At the PBE level, the (0 0 1) surface plane of cubic potassium tetrahydridoborate (space group No. 216) (10.0 Å thin film) shows a film thickness (nucleus to nucleus) of 8.206 Å and a shortest interatomic contact of 1.229 Å.
According to PBE, the (1 0 0) surface plane of La4N2S3 (space group No. 58) (13.6 Å thin film) (remark: doubtful: the cells may differ in a second way, such as a distortion that only some of them made, so their differences needn't come from the stated change) has a film thickness (nucleus to nucleus) of 13.27 Å.